Computed values

* trigonal Ga2AlNAs2 (P3m1, #156), (0001)-plane biaxial strain: +0.75%: TPSS N(E) within ~0.2 eV of EF 0.098 states/eV per atom
* tetragonal ordered Hf0.5Ti0.5N (P4/mmm, #123), under uniaxial strain of +1.6% in the [110] direction: DFT-PBE N(E) within ~0.2 eV of EF 0.423 states/eV per atom, average Fermi velocity 7.204 10⁵ m/s, strain-induced change in total energy 4.234 meV atom⁻¹, σ_uniaxial (tensile > 0) 8.105 GPa
* trigonal Nb2O3Se (P3m1, #156), (0001)-plane biaxial strain: -3%: PBE+D2 N(E) within ~0.2 eV of EF 1.114 states/eV per atom
* WTiSe4, two-dimensional structure: DFT-PBE N(E) within ~0.2 eV of EF 0.494 states/eV per atom
* Li2AgAl (F-43m): DFT (LDA) N(E) within ~0.2 eV of EF 0.314 states/eV per atom, average Fermi velocity 10.06 10⁵ m/s, Drude plasma energy ħω_p averaged over directions 7.743 eV, directionally averaged resistivity–mean free path product 8.594 10⁻¹⁶ Ω m²
* tetragonal TaTiC2 (P4/mmm, #123), under uniaxial strain of +0.8% in the [100] direction: DFT-PBE N(E) within ~0.2 eV of EF 0.301 states/eV per atom, average Fermi velocity 6.933 10⁵ m/s, strain-induced change in total energy 1.015 meV atom⁻¹, σ_uniaxial (tensile > 0) 4.001 GPa
* LuIn2Si (P4/mmm): DFT-PBE (remark: doubtful) N(E) within ~0.2 eV of EF 0.402 states/eV per atom
* Mn2CoNi (P2/m), +2.4% biaxial strain in the (001) plane, other dimensions held: DFT-r2SCAN N(E) within ~0.2 eV of EF 1.669 states/eV per atom, average Fermi velocity 2.494 10⁵ m/s
* rhombohedral ordered Sn0.125Si0.375Ge0.5 (R3m, #160), (10-10)-plane biaxial strain: -3.6%: r2SCAN+rVV10 N(E) within ~0.2 eV of EF 0.066 states/eV per atom, strain-induced change in total energy 33.67 meV atom⁻¹, half-trace of the in-plane stress tensor (compression negative) -6.657 GPa
* cubic CoNiAl (F-43m, #216): DFT-PBEsol N(E) within ~0.2 eV of EF 1.658 states/eV per atom, average Fermi velocity 1.661 10⁵ m/s, spin polarization near EF -71.54 %, largest atomic spin magnetic moment 1.306 Bohr magnetons
* monoclinic PtPd2NiSi4 (Pm, #6): DFT-PBEsol N(E) within ~0.2 eV of EF 0.273 states/eV per atom
* PtSn4 (Ccce), +0.75% biaxial strain in the (001) plane: DFT (LDA) N(E) within ~0.2 eV of EF 0.330 states/eV per atom, strain-induced change in total energy 0.946 meV atom⁻¹, half-trace of the in-plane stress tensor (compression negative) 0.979 GPa
* cubic Ga3Zn (Pm-3m, #221): DFT-PBEsol N(E) within ~0.2 eV of EF 0.331 states/eV per atom, average Fermi velocity 15.40 10⁵ m/s
* cubic Ca (Im-3m, #229): DFT-PBEsol N(E) within ~0.2 eV of EF 1.695 states/eV per atom, average Fermi velocity 3.050 10⁵ m/s, C11 13.92 GPa, C12 18.22 GPa, C44 11.37 GPa
* O3-type NaVS2: DFT-PBEsol (remark: not the ground state) N(E) within ~0.2 eV of EF 1.049 states/eV per atom, average Fermi velocity 0.838 10⁵ m/s, spin polarization near EF 99.09 %, largest atomic spin magnetic moment 1.827 Bohr magnetons
* orthorhombic W2CoPt (Pmm2, #25): DFT (LDA) N(E) within ~0.2 eV of EF 0.558 states/eV per atom, average Fermi velocity 4.544 10⁵ m/s